Computed values

BaRh4Sn6 [I-42m], (001) surface, 4.8 Å film / PBEsol / calculated band gap: 0.0 eV
ε-Au₃In / HSE06 / calculated band gap: 0.0 eV
tetragonal AgTaO₃ (101) surface, film 8.0 angstroms in thickness / HSE06 / calculated band gap: 3.7 eV
ZrW₄Mo₅ [P4/mmm, no. 123] / r²SCAN+SOC / calculated band gap: 0.0 eV
USb2O6 [C2/m], sheet, 1 layer / r²SCAN+D3(BJ) / calculated band gap: 2.5 eV
K₂NaCdF₆ [I4/m, no. 87] / HSE06 / calculated band gap: 0.0 eV
KHgS (001) surface [C2/m, no. 12], film 7.1 angstroms in thickness / r²SCAN+rVV10 / calculated band gap: 1.4 eV
W2Mo2STe7 [Cm] / M05 / calculated band gap: 1.7 eV
Pt₂OCl₂ [I4₁/amd, no. 141] / BLYP / calculated band gap: 1.0 eV
CdHgZn3Te5 [Cm], (010) surface, 8.8 Å film / PBEsol+D3(BJ) / calculated band gap: 1.4 eV
Hg₅SeTe₄ (100) surface [I4̄, no. 82], film 15.3 angstroms in thickness / HSE06 / calculated band gap: 1.3 eV
In₃Ga₂As₄Sb [Cm, no. 8] / r²SCAN+SOC (remark: doubtful: the gap is so narrow that the bands may be crossed or inverted) / calculated band gap: 0.1 eV
CsK₂CdF₅ (100) surface [Immm, no. 71], film 8.7 angstroms in thickness / HSE06 / calculated band gap: 6.0 eV
CrAl2 [I41/amd], (001) surface, 5.8 Å film / HISS / calculated band gap: 0.0 eV
Sr₂In₃ (100) surface [Fdd2, no. 43], film 11.3 angstroms in thickness / HSE06 / calculated band gap: 0.0 eV
YScCu₂O₄ [C2/m, no. 12] / HSE06 / calculated band gap: 3.8 eV
MnCo5Ni4 [Pmmm] / HISS / calculated band gap: 0.0 eV
Co₂PtSi₂ (100) surface [P4/mbm, no. 127], film 6.6 angstroms in thickness / PBEsol / calculated band gap: 0.0 eV
Pt₃Ag₂Cu₂ [P1̄, no. 2] / optB88-vdW / calculated band gap: 0.0 eV
CaScHf2N4 [Imma] / PBEsol / calculated band gap: 0.0 eV
Co₇Ge₃ (110) surface [C2/m, no. 12], film 14.3 angstroms in thickness / HSE06 / calculated band gap: 0.0 eV
Sc₃RuAg₂ (110) surface [P4/mmm, no. 123], film 4.6 angstroms in thickness / HSE06 / calculated band gap: 0.0 eV
NbO₂ (001) surface [P2₁/c, no. 14], film 10.1 angstroms in thickness / HSE12s / calculated band gap: 1.4 eV [experimental value: bulk NbO2 (I41/a): band gap 0.88 eV]
Ba2Hf3O8 [C2/m] / PBEsol / calculated band gap: 4.1 eV